DFT results

formula; symmetry; system; functional; remark; result
reaction cyclo[C(CH2)CCCHCH]* → CH2C(C)CHCHC* on Sc/Si-terminated ScSi(010) (axes c < a < b); -; -; RPBE//rev-vdW-DF2; -; activation energy from the adsorbed reactant 1.07 eV
Li3Pd; Fm-3m; r2SCAN structure; LAK + Boltzmann transport with a constant relaxation time; the same calculation in r2SCAN missed its lab check on Hall coefficients for a constant mean free path; low-field ordinary Hall constant at 295 K (positive if hole-like) 0.512 ×10⁻¹⁰ m³/C